{"formula": "Au2Al", "case": "(001) film, about 11 Å thick, with Zn for the outermost Au", "xc": "optPBE-vdW", "theoretical VBM–CBM gap [eV]": 0.00}
{"formula": "MgNi6Ge6", "sg": "P6/mmm", "xc": "HSE06", "theoretical VBM–CBM gap [eV]": 0.00}
{"formula": "TiRu3RhAl3", "sg": "P4mm", "case": "(110) face, 10.6 Å thick layer", "xc": "PBEsol", "theoretical VBM–CBM gap [eV]": 0.00}
{"formula": "LaCoC2", "sg": "Cc", "case": "(010) face, 8.1 Å thick layer", "xc": "AM05", "remark": "doubtful: the gap is so narrow that the bands may be crossed or inverted", "theoretical VBM–CBM gap [eV]": 0.04}
{"formula": "ordered In0.8Al0.2N", "sg": "I-4m2", "case": "(100) face, 6.9 Å thick layer", "xc": "r²SCAN", "remark": "doubtful: the cells may differ in a second way, such as a distortion that only some of them made, so their differences needn't come from the stated change", "theoretical VBM–CBM gap [eV]": 0.81}
{"formula": "InAu5Sb2", "sg": "P21/m", "xc": "HSE12s", "theoretical VBM–CBM gap [eV]": 0.00}
{"formula": "Cu2CdSiS4", "sg": "I-42m", "case": "(100) face, 5.4 Å thick layer", "xc": "r²SCAN+SOC", "theoretical VBM–CBM gap [eV]": 1.13, "observed": "bulk Cu2CdSiS4 (wurtz-stannite, Pmn21): band gap = 2.45 eV (300 K, indirect)"}
{"formula": "As4S3Te3", "sg": "Cm", "xc": "HSE06@PBE", "theoretical VBM–CBM gap [eV]": 0.76}
{"formula": "YRuSi", "sg": "P4/nmm", "case": "(100) face, 6.2 Å thick layer", "xc": "r²SCAN", "theoretical VBM–CBM gap [eV]": 0.00}
{"formula": "SrZn2", "case": "(10-11) thin film, t ≈ 14 Å, outermost Sr atoms replaced with Ba", "xc": "HSE06", "theoretical VBM–CBM gap [eV]": 0.00}
{"formula": "CdInAsS", "sg": "R3m", "case": "(11-20) face, 10.6 Å thick layer", "xc": "EV93", "theoretical VBM–CBM gap [eV]": 1.41}
{"formula": "NbW3Mo2", "sg": "Imma", "case": "(001) face, 9.0 Å thick layer", "xc": "r²SCAN", "theoretical VBM–CBM gap [eV]": 0.00}
{"formula": "MoTlOCl4", "sg": "C2", "case": "sheet, 1 layer", "xc": "HSE12s", "theoretical VBM–CBM gap [eV]": 2.16}
{"formula": "La2SnI2", "sg": "P-3m1", "case": "sheet, 1 layer", "xc": "HSEsol", "theoretical VBM–CBM gap [eV]": 0.53}
{"formula": "Ba2TiS3Se", "sg": "Immm", "case": "(010) face, 4.9 Å thick layer", "xc": "HISS", "theoretical VBM–CBM gap [eV]": 2.47}
{"formula": "TaRh2Ni", "sg": "I4/mmm", "case": "(100) surface, 5.8 Å film", "xc": "PBEsol", "theoretical VBM–CBM gap [eV]": 0.00}